Sc2WC2 (C2/m) / GGA-PBEsol / bulk modulus K: 160 GPa
LiBiSi2O6 (C2/c) / r²SCAN / rigidity modulus: 49 GPa / Young modulus: 122 GPa